Computed values

Calculations on RaPdBr6 [R-3m, rhombohedral] with PBEsol yield a Hill-averaged shear modulus G_H of 9.87 GPa, a VRH Young's modulus of 25.75 GPa, a second-order elastic constant C11 of 26.50 GPa, a second-order elastic constant C12 of 14.13 GPa, a second-order elastic constant C13 of 18.84 GPa and a second-order elastic constant C33 of 56.95 GPa.

With PBEsol, we obtain for Sc2SSe2 [Immm, orthorhombic] a Hill-averaged shear modulus G_H of 36.89 GPa, a VRH Young's modulus of 90.59 GPa, a ν_H of 0.228, a longitudinal acoustic velocity (polycrystalline average) of 4.999 km/s and a shear sound speed (polycrystalline) of 2.968 km/s.

With PET-MAD-S 1.6 (machine-learned potential), we obtain for CaIn2PbCl6 [R3, rhombohedral] a Hill-averaged shear modulus G_H of 4.71 GPa, a VRH Young's modulus of 13.05 GPa, a second-order elastic constant C11 of 29.05 GPa, a second-order elastic constant C12 of 22.11 GPa, a second-order elastic constant C13 of 13.76 GPa and a second-order elastic constant C33 of 19.99 GPa.

Calculations on VPtAl [F-43m, cubic] with PET-MAD-S 1.6 (machine-learned potential) yield a Hill-averaged shear modulus G_H of 59.57 GPa, a VRH Young's modulus of 158.2 GPa, a second-order elastic constant C11 of 213.1 GPa, a second-order elastic constant C12 of 123.2 GPa, a second-order elastic constant C44 of 71.90 GPa and a ν_H of 0.328.

Calculations on Cs4RbCuO2Te [P4/mmm, tetragonal] with MACE-MPA-0 (machine-learned potential) yield a Hill-averaged shear modulus G_H of 8.89 GPa, a VRH Young's modulus of 23.27 GPa, a second-order elastic constant C11 of 34.03 GPa, a second-order elastic constant C12 of 12.51 GPa, a second-order elastic constant C13 of 13.33 GPa and a second-order elastic constant C33 of 36.56 GPa.

Calculations on LaCu2Al [P63/mmc] with PET-OMat-S (machine-learned potential) yield a Hill-averaged shear modulus G_H of 29.03 GPa, a VRH Young's modulus of 76.54 GPa, a second-order elastic constant C11 of 132.9 GPa, a second-order elastic constant C12 of 51.78 GPa, a second-order elastic constant C13 of 49.16 GPa and a second-order elastic constant C33 of 83.21 GPa.

Calculations on Sr2Zn [I4/mcm, tetragonal] with PET-MAD-S 1.6 (machine-learned potential) yield a Hill-averaged shear modulus G_H of 8.21 GPa, a VRH Young's modulus of 20.58 GPa, a second-order elastic constant C11 of 25.86 GPa, a second-order elastic constant C12 of 9.53 GPa, a second-order elastic constant C13 of 5.83 GPa and a second-order elastic constant C33 of 31.12 GPa.

With MACE-MPA-0 (machine-learned potential), we obtain for CdIn4P4Se [R3m, rhombohedral] a Hill-averaged shear modulus G_H of 23.68 GPa, a VRH Young's modulus of 62.94 GPa, a second-order elastic constant C11 of 100.4 GPa, a second-order elastic constant C12 of 44.07 GPa, a second-order elastic constant C13 of 38.09 GPa and a second-order elastic constant C33 of 109.9 GPa.

Calculations on SbNO [I212121, orthorhombic] with r2SCAN yield a Hill-averaged shear modulus G_H of 11.32 GPa, a VRH Young's modulus of 29.26 GPa, a ν_H of 0.293, a longitudinal acoustic velocity (polycrystalline average) of 3.024 km/s and a shear sound speed (polycrystalline) of 1.637 km/s.

With PBEsol, we obtain for Pt4SeS3 [I-42m] a Hill-averaged shear modulus G_H of 30.26 GPa, a VRH Young's modulus of 84.70 GPa, a highest Γ-point phonon frequency of the simulation cell of 445.0 cm^-1 and a ν_H of 0.400.

With SevenNet-0 (machine-learned potential), we obtain for InB2P3 [P3m1, trigonal] (remark: doubtful: the cell is unstable against strain in DFT) a Hill-averaged shear modulus G_H of 10.13 GPa, a VRH Young's modulus of 29.12 GPa, a second-order elastic constant C11 of 134.9 GPa, a second-order elastic constant C12 of 96.35 GPa, a second-order elastic constant C13 of 42.22 GPa and a second-order elastic constant C33 of 97.71 GPa.

With PET-MAD-S 1.6 (machine-learned potential), we obtain for W4Si3Ge [C2/m, monoclinic] a Hill-averaged shear modulus G_H of 81.33 GPa, a VRH Young's modulus of 212.5 GPa, a ν_H of 0.306, a longitudinal acoustic velocity (polycrystalline average) of 4.848 km/s, a shear sound speed (polycrystalline) of 2.560 km/s and an elastic-constant Debye temperature T_D of 346.1 K.

Calculations on LaPdMgGa2 [F222, orthorhombic] with SevenNet-l3i5 (machine-learned potential) (remark: doubtful: the cell is unstable against strain in DFT) yield a Hill-averaged shear modulus G_H of 20.81 GPa, a VRH Young's modulus of 56.96 GPa, a ν_H of 0.369, a longitudinal acoustic velocity (polycrystalline average) of 3.931 km/s, a shear sound speed (polycrystalline) of 1.793 km/s and an elastic-constant Debye temperature T_D of 218.1 K.

Calculations on RbLiHfF6 [P312, trigonal] with PBEsol yield a Hill-averaged shear modulus G_H of 11.38 GPa, a VRH Young's modulus of 29.60 GPa, a second-order elastic constant C11 of 45.88 GPa, a second-order elastic constant C12 of 20.33 GPa and a second-order elastic constant C13 of 15.07 GPa.

Calculations on zinc-blende SiGe [F-43m] (at 3 GPa) with PBEsol yield a Hill-averaged shear modulus G_H of 58.93 GPa, a VRH Young's modulus of 146.3 GPa, a second-order elastic constant C11 of 151.8 GPa, a second-order elastic constant C12 of 65.38 GPa and a second-order elastic constant C44 of 72.52 GPa.

Calculations on Se5S3 [P1, triclinic] with LDA (remark: doubtful: it relaxed to a cell whose proportions differ from the given one's by over 8%) yield a Hill-averaged shear modulus G_H of 8.90 GPa, a VRH Young's modulus of 23.18 GPa, a highest Γ-point phonon frequency of the simulation cell of 400.6 cm^-1 and a ν_H of 0.303.

Calculations on Sc2Se3 [C2/m, monoclinic] with MACE-MPA-0+D3(BJ) (machine-learned potential) yield a Hill-averaged shear modulus G_H of 28.70 GPa, a VRH Young's modulus of 73.06 GPa, a ν_H of 0.273, a longitudinal acoustic velocity (polycrystalline average) of 4.447 km/s, a shear sound speed (polycrystalline) of 2.485 km/s and an elastic-constant Debye temperature T_D of 288.1 K.

With PET-OMAD-S (machine-learned potential), we obtain for RuBiSe [P21/c, monoclinic] a Hill-averaged shear modulus G_H of 65.62 GPa, a VRH Young's modulus of 164.9 GPa, a ν_H of 0.257, a longitudinal acoustic velocity (polycrystalline average) of 4.392 km/s, a shear sound speed (polycrystalline) of 2.512 km/s and an elastic-constant Debye temperature T_D of 302.6 K.

With PET-OMat-S (machine-learned potential), we obtain for Ca2RhAgN [P4/mmm] a Hill-averaged shear modulus G_H of 39.67 GPa, a VRH Young's modulus of 100.7 GPa, a second-order elastic constant C11 of 113.8 GPa, a second-order elastic constant C12 of 21.08 GPa, a second-order elastic constant C13 of 42.08 GPa and a second-order elastic constant C33 of 285.2 GPa.

With PET-OMat-S (machine-learned potential), we obtain for IrNi2InB [P4/mmm, tetragonal] a Hill-averaged shear modulus G_H of 58.59 GPa, a VRH Young's modulus of 159.2 GPa, a second-order elastic constant C11 of 298.9 GPa, a second-order elastic constant C12 of 130.5 GPa, a second-order elastic constant C13 of 104.7 GPa and a second-order elastic constant C33 of 420.2 GPa.

With PET-OMat-S+D3(BJ) (machine-learned potential), we obtain for Hg8S3Se5 [R3m, rhombohedral] a Hill-averaged shear modulus G_H of 15.18 GPa, a VRH Young's modulus of 41.37 GPa, a second-order elastic constant C11 of 75.73 GPa, a second-order elastic constant C12 of 38.39 GPa, a second-order elastic constant C13 of 35.86 GPa and a second-order elastic constant C33 of 81.79 GPa.

With MACE-MPA-0 (machine-learned potential), we obtain for Ti2TaRe3 [P3m1, trigonal] a Hill-averaged shear modulus G_H of 90.03 GPa, a VRH Young's modulus of 242.8 GPa, a second-order elastic constant C11 of 403.6 GPa, a second-order elastic constant C12 of 220.7 GPa, a second-order elastic constant C13 of 205.9 GPa and a second-order elastic constant C33 of 345.4 GPa.

Calculations on K2NaSbO4 [I-4, tetragonal] with PBEsol yield a Hill-averaged shear modulus G_H of 7.64 GPa, a VRH Young's modulus of 20.96 GPa, a second-order elastic constant C11 of 73.18 GPa, a second-order elastic constant C12 of 17.16 GPa and a second-order elastic constant C13 of 30.09 GPa.

With PET-OMAD-S (machine-learned potential), we obtain for GaAl2N2As [P21, monoclinic] a Hill-averaged shear modulus G_H of 74.64 GPa, a VRH Young's modulus of 189.3 GPa, a ν_H of 0.268, an empirically estimated Vickers hardness of 11.27 GPa, a longitudinal acoustic velocity (polycrystalline average) of 7.194 km/s and a shear sound speed (polycrystalline) of 4.051 km/s.